{"compound": "SrTiO3 in the perovskite structure with 1 La and 1 Al substituting for Sr and Ti, respectively, per 4 f.u.", "system": "most stable ordering in the search, (001) layer under +3% equibiaxial strain, P1 phase, a ≤ b along the pseudocubic axes, evaluated for one domain at constant strain and 0 K", "method": "r2SCAN+rVV10 with PBEsol's Born charges and ε∞", "remark": "this method missed its lab check; for one orientation of the dopants; the cell is polar, so this may be a frozen ferroelectric's response; omits the quantum motion that keeps real SrTiO3 non-polar", "permittivity between fields of ±1 MV/cm (normal to the film)": 44.2, "polarization induced by 1 MV/cm (normal to the film, in the stiffer sense) [μC/cm²]": 3.80, "energy density stored at 1 MV/cm (normal to the film, in the stiffer sense) [J/cm³]": 1.89}
{"compound": "the gas-phase reaction MoOF4 + Si(OH)(OSiH3)3 → MoO(OSi(OSiH3)3)F3 + HF", "system": "second reactant: a molecular model of a lone silanol; surface modeled: silica", "method": "ωB97X-D3(BJ)", "remark": "the new group bends back onto the metal, which a surface may not allow", "reaction entropy at 298 K and 1 bar [J/(mol K)]": -60.9, "zero-point contribution to the reaction enthalpy [kJ/mol]": -2.3}
{"compound": "CuAu-type InGaAs2", "system": "V_Ga center, atomically ordered alloy, global-minimum geometry for each charge state q", "method": "HSE06", "remark": "not checked against measurements", "relaxation volume (charge -3, Fermi level at the valence band top) [Å³]": -13.2, "relaxation volume (charge -3, Fermi level at the conduction band bottom) [Å³]": -63.1, "slope of the formation energy with tensile biaxial strain in the (001) plane (charge -3, Fermi level at the valence band top) [meV/%]": 127, "slope of the formation energy with tensile strain under uniaxial stress along [100] of the tetragonal cell (charge -3, Fermi level at the valence band top) [meV/%]": 62}
{"compound": "calcium–tantalum neutral-atom pair in isolation", "system": "lowest electronic state found, unrestricted calculation", "method": "scalar-relativistic Hartree-Fock", "remark": "unlike r2SCAN's", "net number of unpaired spins (1 Å apart)": 3, "net number of unpaired spins (1.3 Å apart)": 5, "net number of unpaired spins (1.4 Å apart)": 5, "net number of unpaired spins (1.5 Å apart)": 5, "net number of unpaired spins (1.6 Å apart)": 5}
{"compound": "V_O defect in amorphous In-Ga oxide, In/Ga = 3/1", "system": "180-atom cell, configuration 3, Fermi energy at the conduction band edge, ½O2 reference", "method": "r2SCAN", "remark": "a learned potential made the glass; not checked against measurements", "lowest formation energy plus long-range migration barrier (charge +2) [eV]": 2.89}
{"compound": "clean monoclinic ZrO2(-111) slab", "system": "Zr atom (in C6H18N3Zr; bonded to 3 N, and to 3 O of the surface) of reacted Zr(NMe2)4 (split into C6H18N3Zr (on O and Zr) and C2H6N (on Zr)), at a coverage of 0.75/nm²", "method": "HSE06 ΔSCF on r2SCAN+rVV10 geometries", "remark": "its lab check passed, but had no case like this; its calibration, in a metal, may not carry over; other products may be lower; less sure for a transition metal in a compound", "core-level Zr 3d5/2 binding energy (from the vacuum level of the adsorbate-free surface, calibrated to one measured line) [eV]": 186.18}
{"compound": "Sr2ZrO4 member of the Ruddlesden-Popper homologous series", "system": "Pbca phase, (001) film at a biaxial misfit strain of -2%", "method": "r2SCAN+rVV10", "remark": "not checked against measurements", "share of O in the valence band edge": 0.94, "share of Zr in the conduction band edge": 0.82, "share of Sr in the conduction band edge": 0.13, "share of O in the conduction band edge": 0.05}
{"compound": "methylated amorphous SiO2 (a model of SiOCH), with 2.8 Si-CH3 and 1.4 OH per nm²", "system": "reaction O-[C4H12NSi]* + MoO2Cl2 → O-MoOCl2(O[C4H12NSi])* at a full inhibitor layer of bis(dimethylamino)dimethylsilane (bound by SiMe2(NMe2)2 + H* → SiC4H12N* + C2H7N; 0.7 per nm²), 1.45 nm² cell, gas at 10 Pa", "method": "transition-state theory on optB88-vdW//r2SCAN+rVV10", "remark": "not checked against measurements; from a constrained structure, not a true saddle; one patch of a glass that a learned potential made; the slab may have a lower form; with estimated vibrations", "log10 of the rate constant of the reaction from the adsorbed state in s⁻¹ (400 °C)": -0.6}
{"compound": "reaction [In(H2O)6]³⁺ + C5H10NO2S⁻ ⇌ [In(C5H10NO2S)(H2O)4]²⁺ + 2 H2O in aqueous solution", "system": "ligand, in any protonation state: L-methioninate", "method": "LC-ωPBE-D3(BJ)/SMD//B3LYP-D4 with no outer waters", "remark": "the same calculation in ωB97M-V/SMD missed its lab check; the method's mean absolute error on like measurements is 8.8 log units", "log10 of the binding constant at 25 °C": 19.7}
{"compound": "gas-phase dissociative electron attachment e⁻ + n-C4H10 → CH3CHCH2CH3 + H⁻", "system": "parent molecule: butane", "method": "ωB97M-V//ωB97X-D3(BJ)", "remark": "not checked against measurements", "thermochemical threshold energy at 0 K [eV]": 3.38}
{"compound": "interstitial Se inside the layer in free-standing monolayer InSe", "method": "HSE06", "remark": "such sites, shapes and spins missed their lab check", "net spin moment (charge +2) [μB]": 0.0, "net spin moment (charge +1) [μB]": 1, "net spin moment (charge 0) [μB]": 0.0}
{"compound": "amorphous InGaZnO4", "system": "O atom (bonded to 1 In and 3 Ga; 2.75 Å from the defect) at an O vacancy holding one H (charge -1; as H on metal; the missing O was bonded to 1 In, 1 Ga and 1 Zn; nearest metals In at 1.9 Å, Ga at 2.1 Å, Zn at 2.1 Å, Ga at 2.8 Å and Ga at 3.2 Å)", "method": "r2SCAN", "remark": "not checked against measurements; a learned potential made the glass; it may ionize in a larger cell; metals trap two of the electrons, and in HSE06 such forms are almost never as stable as charge +1; without the cell's charged background, about 0.2 eV higher per unit of positive charge; with the core hole its sign may differ", "initial-state O 1s binding-energy shift (relative to its element's mean in the defect-free film) [eV]": 0.28, "initial-state O 1s binding-energy shift (relative to the same atom without the defect) [eV]": 0.08}